Calculated properties

Q: What does rev-vdW-DF2 give for the reaction MoI₄* + Si* → MoI₃* + SiI* on Mo/Si-terminated tetragonal MoSi₂(110) (remark: this method puts whole depositions too far uphill)?
A: The ΔrE for separately adsorbed species is 0.68 eV.

Q: What does optB88-vdW//rev-vdW-DF2 give for NH₂NH adsorbed on Ir(111) already carrying 2.9 PF₃ adsorbates per square nanometre (1.03 nm² of surface per periodic cell) (remark: the same calculation in rev-vdW-DF2 missed its lab check on clean surfaces)?
A: The formation energy (reference species: NH₃(g), H₂(g)) is 0.40 eV and the E_ads − E_ads(clean surface), positive if weaker is -0.01 eV.

Q: What does a mean-field microkinetic model on r²SCAN+rVV10//rev-vdW-DF2 (worse than guessing on published processes) give for thermal ALD of NiSi on Ni/Si-terminated NiSi(010) (axes b < a < c) from Ni(CH2CHCH2)2, then Si2H6 (doses: 10 Pa for 2 s then 100 Pa for 10 s, with 5 s purges) (remark: this model missed its lab check; growth from the precursor alone may be false; the precursor already loosens a ligand as it lands; the model has no sink for the precursor's carbon, so any that stays limits growth; saturation is unsure, as dense layers rebuild the surface; unlimited, CVD-like growth from an endless supply of gas, off the film's composition, with solid C favoured)?
A: The net Ni GPC at 300 °C is 10 atoms/nm², the net Si GPC at 300 °C is 20 atoms/nm², the net Ni GPC at 400 °C is 2000 atoms/nm² and the net Si GPC at 400 °C is 4000 atoms/nm².

Q: What does LAK with a full core hole on r²SCAN geometries give for an O atom (neighbours Ga at 1.86 Å (which has 4 O), Ga at 1.86 Å (4 O), Ga at 1.93 Å (4 O)) in amorphous Ga₂O₃ (a-Ga₂O₃) (pristine, quenched model 6, 1 eV broadening, energies calibrated against the measured ZnO peak) (remark: not checked against measurements; a learned potential made the glass)?
A: The maximum cross-section σ_max of the 1st of 2 O K-edge absorption peaks is 1.35 Mb and the O K-edge absorption cross section at the 2nd of 2 peaks is 1.18 Mb.

Q: What does r²SCAN with half a core hole give for the mean spectrum of 8 random O atoms in In-Ga-O in the amorphous phase (In:Ga at. ratio 1:2) (pristine, quenched model 1, 1 eV broadening, energies calibrated against the measured ZnO peak) (remark: not checked against measurements; a learned potential made the glass)?
A: The maximum cross-section σ_max of the 1st of 2 O K-edge absorption peaks is 0.97 Mb and the O K-edge absorption cross section at the 2nd of 2 peaks is 0.90 Mb.

Q: What does r²SCAN+rVV10 give for a bilayer of MoSSe (Se-Mo-S from the bottom) on MoSSe (S-Mo-Se from the bottom) with its upper layer shifted 5/12 of the cell's long diagonal from AbA AbA stacking (under a vertical pressure of 8 GPa, sites lettered from the bottom, anions in capitals, AbA BcB is at 1/3) (remark: not checked against measurements)?
A: The generalised stacking-fault enthalpy measured from the AbA BcB registry is 31.26 meV per unit cell, the vertical distance between the nearest atomic planes of adjacent layers is 2.808 Å and the out-of-plane potential difference (top minus bottom, in vacuum) is -71.0 mV.

Task: estimate the HSE06 result for a pair made of Y on the Hf site and Sc on the Hf site (Y(Hf)–Sc(Hf)) in ordered Hf₀.₅Zr₀.₅O₂ in Pc, monoclinic (polar orthorhombic phase, Hf and Zr in alternate (001) planes, charge -1, spin 1/2, about C1 symmetry, nucleus: O with 2 Zr at 2.05 to 2.17 Å and 1 Hf at 2.16 Å, 2.82 Å from the atom with the most spin) (remark: this charge is never the stable one).
Answer: p-projected spin magnetization within the atom's PAW sphere 0.012 electrons

Q: What does r²SCAN+rVV10 give for a short-circuited stack of SrO-terminated SrRuO₃(001) bottom electrode, tetragonal P4mm BaTiO₃ (001) film and Al(001) top electrode (17 cation planes with TiO₂ terminal layers, cubic perovskite SrRuO₃ plus fcc Al taking the film's in-plane lattice constant, abrupt single-domain, P down, numbering from the interface with negative polarization bound charge) (remark: not checked against measurements; an electrode reconstructed)?
A: The layer-projected DOS at the Fermi energy, cation layer 7 is 0.11 per eV per cation, the layer-projected DOS at the Fermi energy, cation layer 8 is 0.0010 per eV per cation, the layer-projected DOS at the Fermi energy, cation layer 9 is 0.049 per eV per cation, the layer-projected DOS at the Fermi energy, cation layer 10 is 0.00047 per eV per cation, the layer-projected DOS at the Fermi energy, cation layer 11 is 0.022 per eV per cation and the layer-projected DOS at the Fermi energy, cation layer 12 is 0.00021 per eV per cation.